Computed values

hybrid DFT (HSE06) predicts that Pd7Cu [Fm-3m] has a theoretical band gap of 0.00 eV. DFT (r2SCAN) predicts that Au3Mg4 [I4/mmm] (+3.6% biaxial strain in the (110) plane) has a density of states N(E) averaged over approximately EF ± 0.2 eV of 0.301 states/eV per atom, an E_strained − E_unstrained of 21.22 meV per atom and an average in-plane stress (tensile positive) of 4.625 GPa. SCAN0 gives C4H10 [P21/c, no. 14] (-3.6% equibiaxial strain in (001), other strain components zero) a theoretical smallest valence-to-conduction band gap at the same k-point of 9.646 eV. hybrid DFT (HSE06) predicts that HfCo4Ge3 [I4/mmm] (remark: doubtful: it relaxed to a cell whose proportions differ from the given one's by over 8%) has a formation enthalpy of -0.20 eV/atom. RPA@r²SCAN gives CuSeF [C2/m, no. 12] a formation enthalpy of -0.70 eV/atom. DFT-PBEsol gives Ca2SbI [P3m1, no. 156] a CBM effective mass of 0.66 m0. rev-vdW-DF2 gives Lu4SnSiS2 [I-4m2] a theoretical band gap of 0.00 eV. DFT (LDA) predicts that Tl2AuI3Br2 [P-1, no. 2] (remark: doubtful: the gap is so narrow that the bands may be inverted) has a hole eff. mass (directional harmonic avg.) of 0.210 m0. DFT (r2SCAN) predicts that Cd3SeTe2 [P-3m1, no. 164] has a density of states N(E) averaged over approximately EF ± 0.2 eV of 0.306 states/eV per atom. SCAN+rVV10 predicts that Ta2PdNiSi4 [Pm, no. 6] has an average volume per atom of 14.3 Å3/atom. r²SCAN-L gives ordered In2S0.5Se2.5 [C2/m, no. 12] (remark: doubtful: it includes the strain energy of another functional's geometry) a formation enthalpy of -0.59 eV/atom. DFT-PBEsol predicts that TiAl7 [Fm-3m] (+2% biaxial strain in the (001) plane, other dimensions held) has a theoretical band gap of 0.00 eV.